* IrCo2 (Immm), under biaxial strain of +4.5% in the (010) plane: DFT-PBE near-Fermi-level density of states (DOS, window half-width ≈ 0.4 eV) 1.552 states/eV per atom, maximum atom-resolved spin moment 1.460 μ_B, elastic strain energy 47.32 meV atom⁻¹, mean in-plane stress (negative in compression) 12.23 GPa
* W2TaN3 (Immm): DFT-r2SCAN near-Fermi-level density of states (DOS, window half-width ≈ 0.4 eV) 0.443 states/eV per atom
* NbMo3S7Se (P3m1): DFT (LDA) near-Fermi-level density of states (DOS, window half-width ≈ 0.4 eV) 0.198 states/eV per atom
* SnGe3Si2P8 (Pm): DFT-PBEsol near-Fermi-level density of states (DOS, window half-width ≈ 0.4 eV) 0.188 states/eV per atom
* Fe3PtPd4Ni4 (Pmm2), [100]–[010] shear strain: +0.75%: AM05 near-Fermi-level density of states (DOS, window half-width ≈ 0.4 eV) 0.963 states/eV per atom, spin polarisation of the electronic states near the Fermi level -57.85 %, maximum atom-resolved spin moment 3.278 μ_B
* KRu2S6 (Fd-3m), at 8 GPa: optB88-vdW near-Fermi-level density of states (DOS, window half-width ≈ 0.4 eV) 0.818 states/eV per atom
* Ba2YCu3O8 (P4/mmm), under 4 GPa: DFT-r2SCAN near-Fermi-level density of states (DOS, window half-width ≈ 0.4 eV) 0.427 states/eV per atom
* RuCo2NiSi8 (Pmmm): DFT (LDA) near-Fermi-level density of states (DOS, window half-width ≈ 0.4 eV) 0.353 states/eV per atom
* MnAuNiIn (P4/nmm): DFT-PBEsol near-Fermi-level density of states (DOS, window half-width ≈ 0.4 eV) 0.518 states/eV per atom, spin polarisation of the electronic states near the Fermi level -15.19 %, maximum atom-resolved spin moment 3.631 μ_B, relative energy E_rel (reference: F-43m ordering) 12.35 meV atom⁻¹
* LuCo4P2 (P42/mnm): DFT-PBEsol near-Fermi-level density of states (DOS, window half-width ≈ 0.4 eV) 0.982 states/eV per atom, arithmetic mean of the Voigt and Reuss shear moduli 112.0 GPa, VRH-averaged elastic modulus E 287.9 GPa, second-order elastic constant C11 324.9 GPa, second-order elastic constant C12 171.8 GPa, second-order elastic constant C13 161.1 GPa
* Zn3Ru2 (P4132): DFT-PBEsol near-Fermi-level density of states (DOS, window half-width ≈ 0.4 eV) 0.472 states/eV per atom
* Ta3WMo4N4 (P4mm), +1.5% biaxial strain in the (001) plane: DFT-PBE near-Fermi-level density of states (DOS, window half-width ≈ 0.4 eV) 0.333 states/eV per atom
* W4GaS8 (F-43m): DFT-PBEsol (remark: doubtful: the average over energy may be far from the value at the Fermi level itself, and can even change the other way) near-Fermi-level density of states (DOS, window half-width ≈ 0.4 eV) 0.374 states/eV per atom
* TaNb3O8 (C2/m), under 10 GPa: DFT-PBE near-Fermi-level density of states (DOS, window half-width ≈ 0.4 eV) 0.425 states/eV per atom
* Nb3ZrO8 (Cmmm), (010) in-plane biaxial strain of +3.6%, no out-of-plane cell relaxation: DFT-r2SCAN (remark: doubtful: the average over energy may be far from the value at the Fermi level itself, and can even change the other way) near-Fermi-level density of states (DOS, window half-width ≈ 0.4 eV) 0.863 states/eV per atom
* Hf3TiW8 (R3m), +0.8% axial strain in the [0001] direction: DFT-PBEsol near-Fermi-level density of states (DOS, window half-width ≈ 0.4 eV) 0.478 states/eV per atom, elastic strain energy 0.974 meV atom⁻¹, applied uniaxial stress (σ > 0 for tension) 2.279 GPa
* δ-molybdenum mononitride (P63mc): revPBE near-Fermi-level density of states (DOS, window half-width ≈ 0.4 eV) 0.397 states/eV per atom
* L10 MnPd (P4/mmm), +3.6% shear strain between [100] and [001]: DFT-PBE (remark: doubtful: the run may have ended in a false, metastable or unconverged electronic or spin state) near-Fermi-level density of states (DOS, window half-width ≈ 0.4 eV) 0.477 states/eV per atom
* W4GeSi7 (Pm), under biaxial strain of -1.6% in the (001) plane: DFT-PBEsol near-Fermi-level density of states (DOS, window half-width ≈ 0.4 eV) 0.139 states/eV per atom
* MgGePb2N4 (C2): optB88-vdW near-Fermi-level density of states (DOS, window half-width ≈ 0.4 eV) 0.238 states/eV per atom
* palladium(II) selenide (PdSe) (P42/m): DFT-r2SCAN (remark: doubtful) near-Fermi-level density of states (DOS, window half-width ≈ 0.4 eV) 0.177 states/eV per atom
* Ni4B3 (C2/c), (100) in-plane biaxial strain of +2%, no out-of-plane cell relaxation: vdW-DF-C09 near-Fermi-level density of states (DOS, window half-width ≈ 0.4 eV) 0.448 states/eV per atom, elastic strain energy 10.76 meV atom⁻¹, mean in-plane stress (negative in compression) 9.473 GPa
* Hf5Nb3N8 (P2/m), -1.5% axial strain in the [100] direction: DFT-PBEsol near-Fermi-level density of states (DOS, window half-width ≈ 0.4 eV) 0.323 states/eV per atom
* GeSi7C7Sn (P3m1), +1% axial strain in the [0001] direction: DFT (LDA) near-Fermi-level density of states (DOS, window half-width ≈ 0.4 eV) 0.147 states/eV per atom, elastic strain energy 1.535 meV atom⁻¹, applied uniaxial stress (σ > 0 for tension) 4.178 GPa